Q: What does HSE06 give for TlRbSe in F-43m?
A: The computed band gap is 1.89 eV.

Q: What does r2SCAN give for Ti<sub>2</sub>WMoS<sub>2</sub>Se<sub>6</sub> in Pmm2, #25 (-2% biaxial strain in the (010) plane)?
A: The computed band gap is 0.00 eV.